Formula & Symmetry & System & Theory & Remark & Local magnetic moment of the Ti defect atom, positive when parallel to the cell's total moment [Bohr magnetons] \\
\hline
Al$_3$Zr & I4/mmm & Ti replacing Al (Ti$_{Al}$), Wyckoff position 4c (Al), D0_23 phase & PBEsol & it's magnetic in only some functionals & 0.00 \\